DFT results

the aqueous cleavage of the Si-N bond of Si(NH2)3-N(CH3)SiH3 (a cluster model of SiCN) by acid hydrolysis with H3O⁺, 3 further explicit waters, etchant at 1 mol/L, associative path by r2SCAN-D4/SMD//B3LYP-D4 (remark: this method missed its lab check; in ωB97M-V/SMD it lies below a neighboring minimum, so is no barrier from that side) → G(TS5) − G(separated reactants) for H transfer at 25 °C -75.5 kJ/mol
oxygen interstitial in the asymmetric 61.9° (1 -5 5)/(-7 -1 1) coincidence boundary (Σ17) of bcc molybdenum, 60 sites prescreened with a machine-learned potential, this one at rank 51 from the most stable, 0.71 solute atoms per square nanometre by PBEsol (remark: not checked against measurements) → solute energy relative to that at its most favourable site in bulk Mo (negative values indicate a segregation tendency) -0.79 eV
the reaction CCHCHCCHCO* → CHCCHCHC* + CO* on Rh(211) by optB88-vdW//rev-vdW-DF2 (remark: the same calculation in rev-vdW-DF2 missed its lab check) → ETS − EIS, with the adsorbed reactant as initial state 0.64 eV
amorphous indium gallium zinc oxide with an atomic ratio of In:Ga:Zn = 4:2:3, O atom (bonded to 2 In, 1 Ga and 1 Zn at 1.93 to 2.18 Å), pristine structure from quench run 6 by r2SCAN (remark: such values missed their lab check; a learned potential made the glass) → ¹⁷O NMR quadrupolar coupling parameter C_Q 3.33 MHz, EFG asymmetry parameter η 0.86
gaseous Co(NO), name: nitrosylcobalt by B2GP-PLYP-D3(BJ)//ωB97X-D3(BJ) (remark: not checked against measurements; a ground state's spin is unsure; lacks the spin-orbit correction; a species has a lower electronic state than the one used) → EA_v 1.26 eV
α-aluminum(III) oxide, copper interstitial defect (Cu_i), charge-state-specific ground-state geometry by HSE06 (remark: the supercell may bias an open shell's anisotropy; not checked against measurements) → lowest principal value of the force dipole tensor at defect charge q = +3, Fermi level at the top of the valence band (positive when it dilates the crystal) 8.5 eV, middle of the three eigenvalues of the elastic dipole P, charge state q = +3, Fermi level pinned at the VBM, P > 0 for expansion 8.5 eV, highest principal component of the elastic dipole tensor, P_max (charge state +3, Fermi level at the valence band maximum, positive for expansion of the host) 48.9 eV
OH⁻-mediated Ga–P bond scission in the GaP model cluster Ga(OH)2(H2O)-PH2 in water, extra explicit H2O: 4, etchant: 1 mol/L, reaction type: hydrolysis by ωB97M-V/SMD//B3LYP-D4 (remark: this method missed its lab check; the vibrations don't confirm a saddle; the metal has fewer neighbors than in many solids, so may react far more easily than its film; the metal may hold too few waters; ωB97M-V's barriers on metals are below measured ones) → gas-phase electronic energy term in the Gibbs free energy barrier ΔG‡ at 25 °C 166.5 kJ/mol, implicit solvation contribution to the free energy barrier at 25 °C -60.4 kJ/mol, zero-point vibrational energy (ZPVE) contribution to the Gibbs energy of activation at 25 °C -9.9 kJ/mol, thermal enthalpy correction to ΔG‡ (excluding ZPE) at 25 °C 1.9 kJ/mol, activation entropy term −TΔS‡ at 25 °C -6.9 kJ/mol
gas-phase dissociative electron attachment e⁻ + SiH2Me → SiH2⁻ + CH3 by CCSD(T)//ωB97X-D3(BJ) (remark: not checked against measurements) → thermochemical threshold at 0 K 1.65 eV
fluorinated monoclinic ZrO2(-111), with 18.0 F per nm², reaction ZrCl2* + 2 F* → Zr vacancy + ZrF2Cl2(g) at a top Zr atom (originally bonded to already come out onto the surface, 6.4 Å from its site, and has 6 F), in a rebuilt form of the surface, 1.33 nm² cell by RPBE//r2SCAN+rVV10 (remark: not checked against measurements; the surface has many rebuilt forms, and lower ones may exist; the surface is metastable, as it has a lower form) → desorption energy (E_des) of the etch product 0.72 eV
clean Ir(111), S atom (bonded to 3 Ir of the surface) of reacted H2S (split into S (on Ir) and 2 × H (on Ir)), adsorbed at an areal density of 0.98/nm² by RPBE ΔSCF on r2SCAN+rVV10 geometries (remark: not checked against measurements; other products may be lower) → sulfur 2p3/2 core-electron binding energy shift (ΔCEBE) from S bonded to 2 H in gaseous H2S, after addition of the work function of the surface without adsorbate -2.68 eV
the reaction CH2C* → CHC* + H* on Si/Ti-terminated Ti5Si3(0001) by RPBE//rev-vdW-DF2 (remark: not checked against measurements; its magnetic state may differ from rev-vdW-DF2's; the program warned about an electronic state) → surface reaction energy ΔE, each adsorbate in its own cell -1.69 eV
hydroxylated m-ZrO2(-111) with 4.5 bridging OH/nm², reaction HfCp2Cl2 → Hf(C5H5)2Cl* + Cl* (HfCp2Cl2 = dichlorobis(cyclopentadienyl)hafnium), 1.33 nm² supercell, gas pressure 10 Pa by transition-state theory on ωB97M-V//r2SCAN+rVV10 (remark: r2SCAN+rVV10 missed its lab check on sticking probabilities; includes a rearrangement of the surface) → activation energy of the reaction from the adsorbed state, from the local Arrhenius slope at 250 °C 0.06 eV, log10 of the first-order rate constant for reaction of the adsorbed species, in s⁻¹, at 250 °C 11.8, base-10 logarithm of the per-site forward rate in s⁻¹ at 250 °C, assuming no reverse reaction 4.1
CH3NH adsorbed on Si-terminated HfSi(210) (axes b < c < a) by rev-vdW-DF2 → minimum adsorbate–surface N–Si distance 1.90 angstrom, minimum adsorbate–surface N–Hf distance 2.28 angstrom, intramolecular C–H bond length of the adsorbed species 1.10 angstrom, intramolecular C–N bond length of the adsorbed species 1.48 angstrom, intramolecular N–H bond length of the adsorbed species 1.03 angstrom
melt-quenched amorphous InGaZnO4 (quench rate 3 K/ps), O atom (bonded to 1 In and 3 Zn at 1.94 to 2.23 Å), pristine structure from quench run 8 by HSE06 on r2SCAN geometries (remark: such values missed their lab check; a learned potential made the glass) → ¹⁷O NMR quadrupolar coupling parameter C_Q -2.31 MHz
polar orthorhombic (Pca2_1) HfO2, Y on 6.25% of cation sites, Si on 3.12% of cation sites, compensating O vacancies on 1.56% of O sites, zero stress, single Hf29Y2SiO63 SQS, single domain, axis 1 ∥ long axis, axis 3 ∥ P (fluorite reference) by LDA (remark: not checked against measurements) → C44 75 GPa, C55 77 GPa, C66 119 GPa
organosilicate glass (SiCOH) with one methyl group to each Si (modelled as Si22C22O33H66), one CO2 molecule, at one cell's lowest site, centred 2.34 Å from the nearest atom of the undisturbed glass, closest contact O to H 2.45 Å, at rest by r2SCAN+rVV10 (remark: the glass is a bond-switching model) → highest harmonic frequency of the guest (host atoms fixed) 2410 cm⁻¹, 2nd highest harmonic frequency of the guest (host atoms fixed) 1360 cm⁻¹, guest harm. vib. freq. (3rd highest, glass fixed) 640 cm⁻¹, 4th highest harmonic frequency of the guest (host atoms fixed) 630 cm⁻¹, 5th highest harmonic frequency of the guest (host atoms fixed) 130 cm⁻¹, 6th highest harmonic frequency of the guest (host atoms fixed) 120 cm⁻¹
bare TiN (100) substrate, C atom (bonded to 4 C) of intact adsorbed tBuCOOH, adsorbed at an areal density of 0.86/nm² by RPBE ΔSCF on r2SCAN+rVV10 geometries (remark: its lab check passed, but had no case like this; at best metastable, as a reacted form is lower; the hole is probably overscreened in this small cell) → C 1s binding energy (referenced to the Fermi level, calibrated to one measured line) 286.19 eV
diamond cubic elemental silicon (space group Fd-3m), substitutional germanium next to a chromium interstitial defect (Ge_Si–Cr_i), charge +1, spin 5/2, about C2v symmetry, nucleus: Ge with 4 Si at 2.39 to 2.47 Å and 1 Cr at 2.78 Å, part of the defect, 2.78 Å from the atom with the most spin by DD-PBE0 on HSE06 geometries (remark: the isotropic part lacks core polarization) → ⁷³Ge isotropic HF parameter a 0.30 MHz, b(⁷³Ge) (hyperfine tensor with A∥ = a + 2b) -0.75 MHz
CsCl-type NiAl(110) with 7.5 F atoms per nm², deposited at random and annealed, mean of 2 samples, 93 Å² surface cell by PBEsol + Boltzmann transport (remark: the same calculation in r2SCAN missed its lab check on pure metals) → degree of diffuse electron scattering, 1 - p (0 when purely specular) 0.728, ⟨Δρ·d⟩ per surface, average over current directions, thick film 10.03 μΩ cm nm, surface-scattering contribution to the resistivity–thickness product per surface, thick-film limit, current along [001] 7.26 μΩ cm nm, surface-scattering contribution to the resistivity–thickness product per surface, thick-film limit, current along [1-10] 12.81 μΩ cm nm
zinc-blende GaAs (space group F-43m), Mo on Ga's site, with the pure elements as reservoirs by r2SCAN with HSE06 band edges (remark: not checked against measurements) → formation energy for EF in the middle of the band gap 2.59 eV, most stable charge state with the Fermi level at midgap 1 e
elementary step Al(CH3CH(CH2)CH3)3F* → Al(CH3CH(CH2)CH3)3* + F* over the Al–Rh-terminated (110) surface of RhAl by harmonic transition-state theory on rev-vdW-DF2 (remark: this method missed its lab check on barriers) → log10(kf/s⁻¹) at 200 °C 1.1, log10(kf/s⁻¹) at 300 °C 3.1, log10(kf/s⁻¹) at 400 °C 4.5, log10 of the reverse rate constant in s⁻¹ at 300 °C, per site at unit coverages 6.9
SiH(NMe2)3 adsorbed on bare θ-TaN(0001), ending in Ta, coverage 1.12 per nm², intact by rev-vdW-DF2 (remark: the surface is metastable, as it has a lower form; at best metastable, as a reacted form is lower in r2SCAN+rVV10) → shortest N-Ta bond length between adsorbate and surface 2.29 angstrom
loss of one Cl atom from adsorbed SiHCl3 to the Cu(111) surface, leaving SiHCl2* and Cl* by harmonic transition-state theory on optB88-vdW//rev-vdW-DF2 (remark: the same calculation in rev-vdW-DF2 missed its lab check on barriers) → log10(kf/s⁻¹) at 200 °C 4.7, log10(kf/s⁻¹) at 300 °C 6.1, log10(kf/s⁻¹) at 400 °C 7.1, log10 of the reverse rate constant in s⁻¹ at 300 °C, per site at unit coverages 2.4, log10 of the reactive sticking coefficient at 300 °C -5.9
Pd(111) slab, initially bare, with H surface coverage of 1.3 atoms per square nanometre, reaction H(g) → H(surface), 0.79 nm² surface cell by r2SCAN+rVV10 (remark: this method missed its lab check; its electronic state is in doubt; r2SCAN+rVV10's magnetism here may be an artefact) → cumulative average reaction energy up to this coverage, starting from zero -2.97 eV